Calculations on one Li atom on free-standing monolayer 1H-MoS2 with one S vacancy in the top face, under 6% biaxial tensile strain (at the transition state for passing through) with r2SCAN+rVV10 yield a deformation energy of the sheet of 1.48 eV.
With r2SCAN+rVV10, we obtain for one Ca atom on free-standing monolayer 1H-MoSe2 with two neighbouring empty Se columns (at the transition state for passing through) a deformation energy of the sheet of 1.26 eV.